platinum diantimonide (11-20) surface (P-3m1, trigonal), thickness t = 3.9 Å
functional: GGA-PBEsol
mean NN distance: 2.602 Å
extent of the slab's atomic coordinates along the surface normal: 2.133 Å
separation of the closest pair of atoms: 2.602 Å

D03 GaFe3 (1 1 0) surface (Fm-3m, cubic), thickness t = 6.0 Å
functional: GGA-PBEsol
mean NN distance: 2.443 Å
extent of the slab's atomic coordinates along the surface normal: 4.354 Å
separation of the closest pair of atoms: 2.405 Å